DFT results

MgSnO2 (Imma), Imm2 order | TPSS (remark: doubtful: it includes the strain energy of another functional's geometry) | configurational energy (Imma ordering taken as zero) 0.002 meV per atom